First-principles data

Formula & Symmetry & Method & Result \\
\hline
cesium mercury iodide (Cs$_{2}$Hg$_{3}$I$_{8}$) & Cm & r2SCAN & unit-cell parameter a 7.518 Å; b-axis length 22.34 Å; length of lattice vector c 7.913 Å \\
intermetallic Sr$_{5}$Al$_{6}$ & P$\bar{6}$m2 & r2SCAN & unit-cell parameter a 5.856 Å; length of lattice vector c 10.75 Å \\